Computed values

Compound & Space group & Method & Mean atomic volume [A^3/atom] \\
\hline
Rh2O3 & Pbcn & r2SCAN & 10 \\
YAuAgIn & Imm2 & r2SCAN & 21 \\
ordered Ba0.5Sr0.5Ge2Sb2 & P2/m & r2SCAN & 30 \\
In2AlPSb2 & I-4m2 & r2SCAN & 30 \\